Computed values

| Compound | Space group | Functional | Result |
|---|---|---|---|
| Rb3NaNp2Se6 (rubidium sodium neptunium selenide) | C2/m | r2SCAN+rVV10 | electron density of states mass 28 m_e; effective density of conduction states at 300 K 3.7e+21 per cm³; distance to the next conduction band of its spin 0.00 eV; hole mass 5.3 m_e; hole density of states mass 8.1 m_e; effective density of valence states at 300 K 5.8e+20 per cm³ |
| Ba2MnPoO6 | Fm-3m | r2SCAN+U | electron density of states mass 2.5 m_e; effective density of conduction states at 300 K 1e+20 per cm³; distance to the next conduction band of its spin 0.00 eV; hole mass 0.18 m_e; hole density of states mass 0.36 m_e; effective density of valence states at 300 K 5.5e+18 per cm³ |
| C8H12N6O7 | P21 | r2SCAN+rVV10 | electron density of states mass 8.2 m_e; effective density of conduction states at 300 K 5.8e+20 per cm³; distance to the next conduction band 0.00 eV; hole mass 27 m_e; hole density of states mass 13 m_e; effective density of valence states at 300 K 1.2e+21 per cm³ |
| C6O2F4 | P21/c | r2SCAN+rVV10 | electron density of states mass 9.9 m_e; effective density of conduction states at 300 K 7.8e+20 per cm³; distance to the next conduction band 0.00 eV; hole mass 13 m_e; hole density of states mass 16 m_e; effective density of valence states at 300 K 1.5e+21 per cm³ |
| C5H11NNiO7S | P21 | r2SCAN+rVV10 | electron density of states mass 21 m_e; effective density of conduction states at 300 K 2.5e+21 per cm³; distance to the next conduction band of its spin 0.03 eV; hole mass 7.5 m_e; hole density of states mass 6.2 m_e; effective density of valence states at 300 K 3.9e+20 per cm³ |
| Sr2Si2O5(OH)2·H2O | Fdd2 | r2SCAN meta-GGA | electron density of states mass 0.46 m_e; effective density of conduction states at 300 K 7.9e+18 per cm³; distance to the next conduction band 1.67 eV; hole mass 7.8 m_e; hole density of states mass 6.0 m_e; effective density of valence states at 300 K 3.7e+20 per cm³ |
| C8H8Br2O6 | P21/c | r2SCAN+rVV10 | electron density of states mass 3.0 m_e; effective density of conduction states at 300 K 1.3e+20 per cm³; distance to the next conduction band 0.17 eV; hole mass 6.9 m_e; hole density of states mass 6.3 m_e; effective density of valence states at 300 K 4e+20 per cm³ |
| orthorhombic BaI2 | Pnma | r2SCAN+rVV10 | electron density of states mass 0.56 m_e; effective density of conduction states at 300 K 1.1e+19 per cm³; distance to the next conduction band 0.44 eV; hole mass 1.6 m_e; hole density of states mass 4.7 m_e; effective density of valence states at 300 K 2.6e+20 per cm³ |
| Li3SmTb2S6 (lithium samarium terbium sulfide) | C2/m | r2SCAN meta-GGA | electron density of states mass 1.2 m_e; effective density of conduction states at 300 K 3.2e+19 per cm³; distance to the next conduction band 0.61 eV; hole mass 0.96 m_e; hole density of states mass 2.6 m_e; effective density of valence states at 300 K 1e+20 per cm³ |
| LaYH2Cl4 | P-6m2 | r2SCAN+rVV10 | electron density of states mass 4.4 m_e; effective density of conduction states at 300 K 2.3e+20 per cm³; distance to the next conduction band 0.14 eV; hole mass 4.8 m_e; hole density of states mass 9.5 m_e; effective density of valence states at 300 K 7.4e+20 per cm³ |
| NaGdCoWO6 | P21 | r2SCAN+U | electron density of states mass 8.1 m_e; effective density of conduction states at 300 K 5.8e+20 per cm³; distance to the next conduction band of its spin 0.05 eV; hole mass 5.2 m_e; hole density of states mass 4.7 m_e; effective density of valence states at 300 K 2.6e+20 per cm³ |
| C9H20Br4ClN | I-4 | r2SCAN+rVV10 | electron density of states mass 1.0 m_e; effective density of conduction states at 300 K 2.6e+19 per cm³; distance to the next conduction band 2.19 eV; hole mass 3.1 m_e; hole density of states mass 8.4 m_e; effective density of valence states at 300 K 6.1e+20 per cm³ |
| BaGe4O9 | P321 | r2SCAN meta-GGA | electron density of states mass 0.39 m_e; effective density of conduction states at 300 K 6e+18 per cm³; distance to the next conduction band 1.54 eV; hole mass 4.9 m_e; hole density of states mass 12 m_e; effective density of valence states at 300 K 1e+21 per cm³ |
| SrAg2RuF8 (strontium silver ruthenium fluoride) | P2/m | r2SCAN meta-GGA | electron density of states mass 19 m_e; effective density of conduction states at 300 K 2.1e+21 per cm³; distance to the next conduction band of its spin 0.05 eV; hole density of states mass 22 m_e; effective density of valence states at 300 K 2.5e+21 per cm³; distance to the next valence band of its spin 0.18 eV |
| Li2TlSb | Fm-3m | r2SCAN meta-GGA | electron density of states mass 0.80 m_e; effective density of conduction states at 300 K 1.8e+19 per cm³; distance to the next conduction band 0.06 eV; hole mass 0.090 m_e; hole density of states mass 0.24 m_e; effective density of valence states at 300 K 2.9e+18 per cm³ |
| K5Li2PrF10 (potassium lithium praseodymium fluoride) | Pnma | r2SCAN meta-GGA | electron density of states mass 0.59 m_e; effective density of conduction states at 300 K 1.2e+19 per cm³; distance to the next conduction band 0.15 eV; hole mass 16 m_e; hole density of states mass 15 m_e; effective density of valence states at 300 K 1.4e+21 per cm³ |